{"compound": "intermetallic Fe2Pt3Ni3", "space_group": "P4mm, #99", "method": "LAK", "density of states within about 0.2 eV of the Fermi level [states/eV per atom]": 0.555, "spin polarisation near the Fermi level [%]": -48.12, "largest spin moment on one atom [μB]": 3.444}
{"compound": "YScGa2N4", "space_group": "P4/mmm", "system": "on the lattice of YScAl2N4", "method": "PBEsol", "remark": "doubtful", "density of states within about 0.2 eV of the Fermi level [states/eV per atom]": 0.056}
{"compound": "SiPb", "space_group": "I-4m2, #119", "method": "r2SCAN", "density of states within about 0.2 eV of the Fermi level [states/eV per atom]": 0.445}
{"compound": "Ti2SSe2Te", "space_group": "P3m1, #156", "system": "+3% biaxial strain in the (0001) plane, other dimensions held", "method": "optB88-vdW", "remark": "doubtful", "density of states within about 0.2 eV of the Fermi level [states/eV per atom]": 0.492}
{"compound": "intermetallic RuFe2Pt", "space_group": "P4/mmm, #123", "system": "on the lattice of RuFe2Ni", "method": "PBEsol", "density of states within about 0.2 eV of the Fermi level [states/eV per atom]": 1.495, "spin polarisation near the Fermi level [%]": -34.24, "largest spin moment on one atom [μB]": 2.427}
{"compound": "Cu3Au-type Pt3Sn", "method": "PW91", "density of states within about 0.2 eV of the Fermi level [states/eV per atom]": 0.295, "mean Fermi velocity [10⁵ m/s]": 3.003}
{"compound": "NaFeO2", "space_group": "R-3m", "system": "+0.8% uniaxial strain along [0001]", "method": "LDA", "density of states within about 0.2 eV of the Fermi level [states/eV per atom]": 0.878, "mean Fermi velocity [10⁵ m/s]": 0.503, "spin polarisation near the Fermi level [%]": -100, "largest spin moment on one atom [μB]": 0.850, "energy relative to the unstrained cell [meV/atom]": 0.424, "uniaxial stress, positive in tension [GPa]": 1.649, "observed": "unstrained NaFeO2 (β, Pna21): ordered moment 4.2 μB (for Fe, 290 K)"}
{"compound": "LiPd2Zn", "space_group": "Fm-3m", "method": "PBE", "density of states within about 0.2 eV of the Fermi level [states/eV per atom]": 0.179, "mean Fermi velocity [10⁵ m/s]": 10.18, "Drude plasma energy (mean over directions) [eV]": 6.107, "resistivity times mean free path, ρλ (mean over directions) [10⁻¹⁶ Ω m²]": 13.99}
{"compound": "sodium lithium niobium selenide NaLiNbSe2", "space_group": "P3m1, #156", "method": "PBE+D3(BJ)", "density of states within about 0.2 eV of the Fermi level [states/eV per atom]": 0.403}
{"compound": "intermetallic ScTaFe3Pt3", "space_group": "P-4m2, #115", "method": "AM05", "density of states within about 0.2 eV of the Fermi level [states/eV per atom]": 0.665, "spin polarisation near the Fermi level [%]": -86.14, "largest spin moment on one atom [μB]": 2.228}
{"compound": "intermetallic AgIn2", "space_group": "Fm-3m, #225", "method": "LAK", "density of states within about 0.2 eV of the Fermi level [states/eV per atom]": 0.381, "mean Fermi velocity [10⁵ m/s]": 12.48}
{"compound": "CsCl-type LiHg", "space_group": "Pm-3m, #221", "method": "PBEsol", "density of states within about 0.2 eV of the Fermi level [states/eV per atom]": 0.291, "mean Fermi velocity [10⁵ m/s]": 12.22, "shear modulus (Hill average) [GPa]": 21.75, "Young's modulus (Hill average) [GPa]": 55.51, "elastic constant C11 [GPa]": 56.78, "elastic constant C12 [GPa]": 33.65}
{"compound": "intermetallic Ta2CuAl5", "space_group": "P4/mmm, #123", "system": "on the lattice of Mo2CuAl5", "method": "PBEsol", "density of states within about 0.2 eV of the Fermi level [states/eV per atom]": 0.548}
{"compound": "intermetallic Fe2Co3Pt3", "space_group": "P-4m2, #115", "system": "-1.6% biaxial strain in the (001) plane", "method": "AM05", "density of states within about 0.2 eV of the Fermi level [states/eV per atom]": 0.915, "spin polarisation near the Fermi level [%]": -40.44, "largest spin moment on one atom [μB]": 2.896, "energy relative to the unstrained cell [meV/atom]": 6.340, "mean in-plane stress, positive in tension [GPa]": -5.199}
{"compound": "cubic ReO3", "space_group": "Pm-3m, #221", "system": "at 5 GPa", "method": "SCAN", "remark": "doubtful", "density of states within about 0.2 eV of the Fermi level [states/eV per atom]": 0.206}
{"compound": "tantalum vanadium carbide TaVC2", "space_group": "P4/mmm, #123", "method": "r2SCAN", "density of states within about 0.2 eV of the Fermi level [states/eV per atom]": 0.481, "mean Fermi velocity [10⁵ m/s]": 5.417}